First-principles data

With DFT-PBEsol, we obtain for Co4NiAl5 (P4/mmm, no. 123) a C33 of 226.0 GPa, a C44 of 146.7 GPa, a ν_VRH of 0.279, a v_L (polycrystal) of 7.133 km/s, a shear sound speed (polycrystalline) of 3.950 km/s and a Debye temperature Θ_D from the average sound velocity of 582.9 K.
Calculations on Ca2YSe3 (P-3m1, no. 164) (same cell size and shape as Ca2YS3) with hybrid DFT (HSE06) yield a C33 of 141.7 GPa, a C44 of 81.47 GPa, a ν_VRH of 0.275, a v_L (polycrystal) of 5.769 km/s, a shear sound speed (polycrystalline) of 3.212 km/s and a Debye temperature Θ_D from the average sound velocity of 379.3 K.
Calculations on ordered Hf0.5Ti0.5Zr2Sn2 (P4/m, no. 83) with DFT-PBEsol yield a C33 of 163.6 GPa, a C44 of 90.89 GPa, a ν_VRH of 0.259, a v_L (polycrystal) of 5.015 km/s, a shear sound speed (polycrystalline) of 2.858 km/s and a Debye temperature Θ_D from the average sound velocity of 339.6 K.
With rVV10, we obtain for HfPt2S3Se3 (P3m1) a C33 of 39.22 GPa, a C44 of 19.66 GPa and a ν_VRH of 0.233.